Formula & Symmetry & System & Theory & Remark & Result \\
\hline
Sr2TiSnO6 & No. 123 & under +6.75% shear between [110] and [001] & DFT-PBEsol & - & elastic strain energy 18.13 meV/atom; shear stress σs 6.809 GPa \\
cubic GaSb & - & -1.5% uniaxial deformation along [110] & PET-MAD-S 1.6 (machine-learned potential) & - & elastic strain energy 1.681 meV/atom; uniaxial tensile stress (negative in compression) -1.205 GPa \\
Li2HCl & No. 166 & +1% uniaxial deformation along [1-100] & MACE-MPA-0 (machine-learned potential) & - & elastic strain energy 0.100 meV/atom; uniaxial tensile stress (negative in compression) 0.221 GPa \\
MgHf2O5 & Cmcm & +1% biaxial strain in the (010) plane, other dimensions held & SevenNet-0 (machine-learned potential) & - & elastic strain energy 2.636 meV/atom; average in-plane stress (tensile positive) 3.074 GPa \\
Mg2Sn2STe3 & No. 47 & +4.5% (001) biaxial strain & SevenNet-l3i5 (machine-learned potential) & - & elastic strain energy 27.92 meV/atom; average in-plane stress (tensile positive) 3.421 GPa \\
Bi2Sb4Se3Te6 & - & atomically thin sheet, in-plane strain: +2%, biaxial & DFT-PBE & - & elastic strain energy 5.402 meV/atom; avg. in-plane σ2D (tension > 0) 1.434 N/m \\
alpha-quartz BeF2 & P3121 & +1.5% shear strain between [11-20] and [0001] & MACE-MPA-0+D3(BJ) (machine-learned potential) & - & elastic strain energy 0.275 meV/atom; shear stress σs 0.498 GPa \\
chlorargyrite (AgCl) & - & -1.5% (110) biaxial strain & RPBE & - & elastic strain energy 1.391 meV/atom; average in-plane stress (tensile positive) -0.455 GPa \\
GeSi2N4 & No. 6 & +1% uniaxial deformation along [010] & PET-OMAD-S (machine-learned potential) & - & elastic strain energy 1.368 meV/atom; uniaxial tensile stress (negative in compression) 3.983 GPa \\
ScAl2N3 & No. 186 & under +2.25% shear between [1-100] and [11-20] & DFT-PBE & - & elastic strain energy 1.720 meV/atom; shear stress σs 2.055 GPa \\
LiNbO2 & P63/mmc & -0.5% biaxial strain in the (11-20) plane & DFT-PBEsol & - & elastic strain energy 0.699 meV/atom; average in-plane stress (tensile positive) -1.876 GPa \\
ScCd4 & I4/m & -1% uniaxial strain along [001] & MACE-MPA-0 (machine-learned potential) & - & elastic strain energy 0.261 meV/atom; uniaxial tensile stress (negative in compression) -0.373 GPa \\
MnVSi2 & No. 4 & -1.2% uniaxial deformation along [010] & MACE-MPA-0 (machine-learned potential) & - & elastic strain energy 1.408 meV/atom; uniaxial tensile stress (negative in compression) -3.017 GPa \\
LaLuO3 & P21/m & -1% biaxial strain in the (001) plane & MACE-MPA-0 (machine-learned potential) & - & elastic strain energy 1.209 meV/atom; average in-plane stress (tensile positive) -1.350 GPa \\
PbZn3Se2Te2 & Cm & +1.2% biaxial strain in the (010) plane & PBE+D3 & - & elastic strain energy 1.570 meV/atom; average in-plane stress (tensile positive) 0.662 GPa \\
HfMoTe4 & - & atomically thin sheet, in-plane strain: +0.8%, biaxial & DFT-r2SCAN & doubtful: the cells may differ in a second way, such as a distortion that only some of them made, so their differences needn't come from the stated change & elastic strain energy -0.282 meV/atom; avg. in-plane σ2D (tension > 0) 0.380 N/m \\